DFT results

Formula & Symmetry & Method & Formation enthalpy [eV per atom] \\
\hline
Pt2CuAl & P4/mmm & r²SCAN & -0.75 \\